Q: What does r²SCAN give for B2 Cu2 S3 Se1 (C2)?
A: The E_f is -0.38 eV/atom.